ordered ZnGe₀.₅Si₀.₅As₂ in I-42m, No. 121 by r2SCAN => lattice parameter a 5.569 Å, lattice parameter c 11.33 Å
Tl5Br4I in I4/mmm by r2SCAN => lattice parameter a 4.788 Å, lattice parameter c 33.75 Å, density ρ 6.303 g/cm3, nearest-neighbor distance averaged over all atoms 3.337 Å, closest atom–atom distance 3.312 Å
intermetallic Zr₃Ir₄ in R-3, No. 148, zinc atom occupying an iridium lattice site (14-fold site), 1/16 substitution by r2SCAN => lattice parameter a 12.27 Å, lattice parameter c 5.604 Å, avg. dopant–NN distance (14 neighbors) 2.971 Å, change in cell volume per atom 0.057 %
YCu4Ga8 in C2/m by r2SCAN => lattice parameter a 10.18 Å, b-axis lattice constant 8.690 Å, lattice parameter c 5.216 Å
intermetallic Pu₃Al in P4mm, No. 99, germanium atom occupying an aluminum lattice site, 1/8 substitution by PBEsol => lattice parameter a 4.556 Å, lattice parameter c 3.767 Å, avg. dopant–NN distance (12 neighbors) 3.075 Å, change in cell volume per atom 0.029 %
titanium molybdenum silicide (TiMoSi) in P31m, No. 157, hafnium atom occupying a titanium lattice site, 1/9 substitution by r2SCAN => lattice parameter a 6.920 Å, lattice parameter c 3.292 Å, avg. dopant–NN distance (13 neighbors) 2.914 Å, change in cell volume per atom 1.114 %
LaRuNAs in P4/nmm, No. 129 by r2SCAN => lattice parameter a 4.080 Å, lattice parameter c 8.315 Å, density ρ 7.892 g/cm3, nearest-neighbor distance averaged over all atoms 2.130 Å, closest atom–atom distance 1.881 Å
intermetallic Hf₂Pt₉Zn in P4/mmm, No. 123 by r2SCAN => lattice parameter a 3.982 Å, lattice parameter c 11.83 Å
intermetallic BaGa₄Al₃ in P4/mmm, No. 123 by r2SCAN => lattice parameter a 4.715 Å, lattice parameter c 7.763 Å
intermetallic Hf₅In₃ in P6₃/mcm, No. 193, zirconium atom occupying a hafnium lattice site (8-fold site), 1/20 substitution by r2SCAN => lattice parameter a 8.411 Å, lattice parameter c 5.783 Å, avg. dopant–NN distance (8 neighbors) 2.946 Å, change in cell volume per atom 0.199 %
Ti2VMoC4 in R3m, Al substituting for Ti (site 1 of 2), 1 in 8 by r2SCAN => lattice parameter a 3.027 Å, lattice parameter c 29.75 Å, avg. dopant–NN distance (6 neighbors) 2.153 Å, change in cell volume per atom -0.221 %
PbSnS2 in C2/m by r2SCAN => lattice parameter a 7.221 Å, b-axis lattice constant 4.170 Å, lattice parameter c 7.223 Å, density ρ 6.317 g/cm3, nearest-neighbor distance averaged over all atoms 2.932 Å, angle between the a and c axes of the conventional cell 109.5 degrees; vs lab value: PbSnS2 (teallite, GeS type, Pnma): density 6.501 g/cm³ (298 K, X-ray diffraction)
tungsten cobalt boride (W₃CoB₃) in Cmcm, No. 63, molybdenum atom occupying a tungsten lattice site (15-fold site), 1/18 substitution by r2SCAN => lattice parameter a 3.167 Å, b-axis lattice constant 8.410 Å, lattice parameter c 10.73 Å, avg. dopant–NN distance (15 neighbors) 2.602 Å, change in cell volume per atom -0.021 %
tin indium oxide (SnInO₄) in I-4m2, No. 119, gallium atom occupying a tin lattice site, 1/5 substitution by r2SCAN => lattice parameter a 4.043 Å, lattice parameter c 10.39 Å, avg. dopant–NN distance (6 neighbors) 1.976 Å, change in cell volume per atom -1.647 %
PuCoC2 in Amm2 by PBEsol => lattice parameter a 3.558 Å, b-axis lattice constant 4.488 Å, lattice parameter c 5.867 Å, density ρ 11.59 g/cm3, nearest-neighbor distance averaged over all atoms 1.832 Å, closest atom–atom distance 1.403 Å
radium strontium cadmium antimonide (RaSrCdSb₂) in Cmc2₁, No. 36, bismuth atom occupying an antimony lattice site (8-fold site), 1/12 substitution by r2SCAN => lattice parameter a 4.900 Å, b-axis lattice constant 19.16 Å, lattice parameter c 7.893 Å, avg. dopant–NN distance (8 neighbors) 3.394 Å, change in cell volume per atom 0.426 %